First-principles data

| formula | case | theory | remark | electron trapping cross-section at room temperature, direct multiphonon mechanism, trap charge +1 before capture [cm²] |
|---|---|---|---|---|
| 4H-silicon carbide | substitutional Mg impurity at the Si site adjacent to a substitutional B impurity at the C site, kk configuration on the C and Si sublattices, M = 2 μ_B (q = +1) and 1 μ_B (q = 0), metastable structure at q = 0 | HISS + one-dimensional multiphonon theory with HSE06 coupling | one charge is never the lowest (negative U); from an extrapolated curve; other routes probably dominate; such values missed their lab check badly, and real capture can be far faster | 5.8e-17 |